Crystal	Symmetry	Functional	Remark	ω$_{max}$(Γ) [cm-1]
MgSe	#136	PBEsol	without LO-TO splitting	310
Z phase (TaCrN)	-	PET-OMat-S (machine-learned potential)	without LO-TO splitting	577